Calculations on FeBP glass (atomic ratio Fe:B:P = 77:14:9) with DFT (r2SCAN) (remark: a learned potential made the glass) yield a harmonic lattice specific heat CV at 100 K of 0.241 kJ/(kg K), a harmonic lattice specific heat CV at 150 K of 0.339 kJ/(kg K), a harmonic lattice specific heat CV at 200 K of 0.398 kJ/(kg K), a harmonic lattice specific heat CV at 250 K of 0.434 kJ/(kg K), a harmonic lattice specific heat CV at 300 K of 0.457 kJ/(kg K) and a harmonic lattice specific heat CV at 400 K of 0.484 kJ/(kg K).
With r2SCAN+rVV10, we obtain for amorphous Sn62Ga20Hf10Si8 oxide (remark: a learned potential made the glass) a harmonic lattice specific heat CV at 500 K of 0.460 kJ/(kg K) and a harmonic lattice specific heat CV at 600 K of 0.477 kJ/(kg K).